MnBrCl (P21212) was studied in r²SCAN+U+rVV10, where its highest magnetic moment on any atom equals 4.48 Bohr magnetons, its saturation magnetic polarisation Js equals 0.00 T and its energy of the lowest non-ferromagnetic order relative to the ferromagnetic state equals -29 meV per magnetic atom.
Within DFT-r2SCAN, PdBr2 (palladous bromide) (No. 166) is found to have a ΔHf of -0.4 eV per atom. As measured, PdBr2 (P21/c) has a formation enthalpy of -104.2 kJ/mol, or -0.36 eV/atom (298 K).
Mn3Ge2Sb (Cmcm) (double counting: fixed, kelvin: 600) was studied in PBEsol+DMFT at 600 K with a fixed double counting, paramagnetic, where its paramagnetic DMFT band gap equals 0.0 eV, its largest long-lived local moment along one axis in paramagnetic DMFT equals 3.0 Bohr magnetons and its largest DMFT instantaneous on-site magnetic moment (z component) equals 3.26 Bohr magnetons.
Within DFT-HSE06, RbY2CuS6 (No. 12) is found to have a theoretical bandgap energy of 1.4 eV.
Within DFT-PBE, pyrite-type SiP2 (Pa-3) (no spin) is found to have a crystallographic density Dx of 3.16 g cm⁻³, a cohesive energy of 3.98 eV per atom and a density of states at the Fermi energy of 0.14 per eV per atom.
Within DFT-r2SCAN, MgSiF6 (magnesium fluosilicate) (No. 149) is found to have an optical dielectric constant calculated with r2SCAN of 1.93.
Within DFT-r2SCAN, MoAl4 (Cm) is found to have a crystallographic density Dx of 4.28 g cm⁻³, a decomposition energy (negative if stable) of 44 meV atom⁻¹, a cohesive energy of 4.26 eV per atom and a density of states at the Fermi energy of 0.37 per eV per atom. In experiments on it, the density is 4.287 g/cm³ (X-ray).
Within DFT-r2SCAN, CaBiO3 (P3) is found to have a magnetic moment per atom of 0.0 μ_B/atom.